{"formula": "K3Ce3PaS8", "sg": "R-3m", "xc": "r²SCAN+rVV10", "mean Bader basin volume V_Bader of K [Å³]": 21.8, "mean Bader basin volume V_Bader of Ce [Å³]": 20.8, "mean Bader basin volume V_Bader of Pa [Å³]": 20.3, "mean Bader basin volume V_Bader of S [Å³]": 35.4}
{"formula": "defect chalcopyrite mercury gallium telluride", "xc": "r²SCAN+rVV10", "mean Bader basin volume V_Bader of Hg [Å³]": 28.8, "mean Bader basin volume V_Bader of Ga [Å³]": 18.2, "mean Bader basin volume V_Bader of Te [Å³]": 39.4}
{"formula": "Fe4Co3", "sg": "C2/m", "xc": "DFT (r2SCAN)", "mean Bader basin volume V_Bader of Fe [Å³]": 11.2, "mean Bader basin volume V_Bader of Co [Å³]": 11.8}
{"formula": "V5Ni4Pd", "sg": "P4/mmm", "xc": "DFT (r2SCAN)", "mean Bader basin volume V_Bader of V [Å³]": 10.3, "mean Bader basin volume V_Bader of Ni [Å³]": 13.5, "mean Bader basin volume V_Bader of Pd [Å³]": 16.2}
{"formula": "C12H11HgI2N3O2", "sg": "P-1", "xc": "r²SCAN+rVV10", "mean Bader basin volume V_Bader of Hg [Å³]": 25.5, "mean Bader basin volume V_Bader of C [Å³]": 9.1, "mean Bader basin volume V_Bader of O [Å³]": 15.6, "mean Bader basin volume V_Bader of N [Å³]": 13.8, "mean Bader basin volume V_Bader of H [Å³]": 6.4, "mean Bader basin volume V_Bader of I [Å³]": 49.7}
{"formula": "Au2ZnSb", "sg": "R-3m", "xc": "DFT (r2SCAN)", "mean Bader basin volume V_Bader of Au [Å³]": 22.7, "mean Bader basin volume V_Bader of Zn [Å³]": 12.7, "mean Bader basin volume V_Bader of Sb [Å³]": 22.5}
{"formula": "Ca4AgN", "sg": "Cmcm", "xc": "r²SCAN+rVV10", "mean Bader basin volume V_Bader of Ca [Å³]": 18.1, "mean Bader basin volume V_Bader of Ag [Å³]": 64.7, "mean Bader basin volume V_Bader of N [Å³]": 20.7}
{"formula": "YSnO2N", "sg": "P63cm", "xc": "DFT (r2SCAN)", "mean Bader basin volume V_Bader of Y [Å³]": 12.3, "mean Bader basin volume V_Bader of Sn [Å³]": 12.5, "mean Bader basin volume V_Bader of O [Å³]": 14.3, "mean Bader basin volume V_Bader of N [Å³]": 15.2}
{"formula": "Sc2Pd2Ga", "sg": "C2/c", "xc": "DFT (r2SCAN)", "mean Bader basin volume V_Bader of Sc [Å³]": 11.6, "mean Bader basin volume V_Bader of Pd [Å³]": 22.8, "mean Bader basin volume V_Bader of Ga [Å³]": 20.3}
{"formula": "Ca2ZnGe3", "sg": "P63/mmc", "xc": "DFT (r2SCAN)", "mean Bader basin volume V_Bader of Ca [Å³]": 14.5, "mean Bader basin volume V_Bader of Zn [Å³]": 18.5, "mean Bader basin volume V_Bader of Ge [Å³]": 28.7}
{"formula": "MnPd2Cu", "sg": "Fm-3m", "xc": "DFT (r2SCAN)", "mean Bader basin volume V_Bader of Mn [Å³]": 10.7, "mean Bader basin volume V_Bader of Pd [Å³]": 16.9, "mean Bader basin volume V_Bader of Cu [Å³]": 11.6}
{"formula": "La10Se19", "sg": "P42/n", "xc": "r²SCAN+rVV10", "mean Bader basin volume V_Bader of La [Å³]": 21.1, "mean Bader basin volume V_Bader of Se [Å³]": 29.2}
{"formula": "AgZn2WO6", "sg": "P21/c", "xc": "DFT (r2SCAN)", "mean Bader basin volume V_Bader of Ag [Å³]": 14.9, "mean Bader basin volume V_Bader of Zn [Å³]": 9.6, "mean Bader basin volume V_Bader of W [Å³]": 8.6, "mean Bader basin volume V_Bader of O [Å³]": 11.8}
{"formula": "TlBaI3", "sg": "R-3", "xc": "r²SCAN+rVV10", "mean Bader basin volume V_Bader of Tl [Å³]": 34.4, "mean Bader basin volume V_Bader of Ba [Å³]": 30.1, "mean Bader basin volume V_Bader of I [Å³]": 57.1}
{"formula": "CaNi2Cu3", "sg": "P6/mmm", "xc": "DFT (r2SCAN)", "mean Bader basin volume V_Bader of Ca [Å³]": 12.7, "mean Bader basin volume V_Bader of Ni [Å³]": 14.0, "mean Bader basin volume V_Bader of Cu [Å³]": 14.5}
{"formula": "CaAu6In2", "sg": "C2/m", "xc": "DFT (r2SCAN)", "mean Bader basin volume V_Bader of Ca [Å³]": 12.1, "mean Bader basin volume V_Bader of Au [Å³]": 21.7, "mean Bader basin volume V_Bader of In [Å³]": 17.0}
{"formula": "KCuScSe3", "sg": "P21/m", "xc": "r²SCAN+rVV10", "mean Bader basin volume V_Bader of K [Å³]": 20.9, "mean Bader basin volume V_Bader of Cu [Å³]": 13.1, "mean Bader basin volume V_Bader of Sc [Å³]": 10.6, "mean Bader basin volume V_Bader of Se [Å³]": 33.6}
{"formula": "ScPd2Al3", "sg": "P6/mmm", "xc": "DFT (r2SCAN)", "mean Bader basin volume V_Bader of Sc [Å³]": 12.4, "mean Bader basin volume V_Bader of Pd [Å³]": 27.0, "mean Bader basin volume V_Bader of Al [Å³]": 11.0}
{"formula": "BaLa2BeO5", "sg": "P21/c", "xc": "DFT (r2SCAN)", "mean Bader basin volume V_Bader of Ba [Å³]": 21.6, "mean Bader basin volume V_Bader of La [Å³]": 17.6, "mean Bader basin volume V_Bader of Be [Å³]": 1.4, "mean Bader basin volume V_Bader of O [Å³]": 13.7}
{"formula": "Nb5Ga", "sg": "Cmmm", "xc": "DFT (r2SCAN)", "mean Bader basin volume V_Bader of Nb [Å³]": 17.4, "mean Bader basin volume V_Bader of Ga [Å³]": 18.1}
{"formula": "Sc6C2NS2", "sg": "C2/m", "xc": "DFT (r2SCAN)", "mean Bader basin volume V_Bader of Sc [Å³]": 11.9, "mean Bader basin volume V_Bader of C [Å³]": 18.6, "mean Bader basin volume V_Bader of N [Å³]": 15.7, "mean Bader basin volume V_Bader of S [Å³]": 24.3}
{"formula": "Ni3Si2", "sg": "Pnma", "xc": "DFT (r2SCAN)", "mean Bader basin volume V_Bader of Ni [Å³]": 11.1, "mean Bader basin volume V_Bader of Si [Å³]": 12.2}
{"formula": "Cs2LiNd(BO3)2", "sg": "Pbcm", "xc": "DFT (r2SCAN)", "mean Bader basin volume V_Bader of Cs [Å³]": 31.7, "mean Bader basin volume V_Bader of Li [Å³]": 3.0, "mean Bader basin volume V_Bader of Nd [Å³]": 17.0, "mean Bader basin volume V_Bader of B [Å³]": 1.6, "mean Bader basin volume V_Bader of O [Å³]": 16.6}
{"formula": "Ca2Rh4GaSn3", "sg": "P-4m2", "xc": "DFT (r2SCAN)", "mean Bader basin volume V_Bader of Ca [Å³]": 14.4, "mean Bader basin volume V_Bader of Rh [Å³]": 23.5, "mean Bader basin volume V_Bader of Ga [Å³]": 16.9, "mean Bader basin volume V_Bader of Sn [Å³]": 21.9}